DFT results

tetragonal In2GeSe(1 0 1) slab in I-42d, outermost layer half a layer of In, subsurface Se, from the bulk band edges by DFT-HSE06 -> ionization potential (IP) 5.3 eV
triclinic PbHI3 in P-1 by r2SCAN+rVV10 -> exfoliation energy normalised by in-plane area 11.5 meV/Å^2, E_exfol/atom 51 meV atom⁻¹, monolayer ionization energy 6.30 eV